Computed values

Crystal, Symmetry, Functional, Formation energy from the elements [eV per atom]
Ta2Ru, I4/mmm, LDA, -0.25